monoclinic Au-Sn compound Au5Sn2 (C2/c) / RPBE (remark: +1.14 eV and +0.76 eV on other faces) / DFT-RPBE adsorption energy of atomic oxygen minus that of OH: 0.96 eV
cubic Na-Nd-Pt compound NaNdPt4 (F-43m) / RPBE / DFT-RPBE adsorption energy of atomic oxygen minus that of OH: 0.68 eV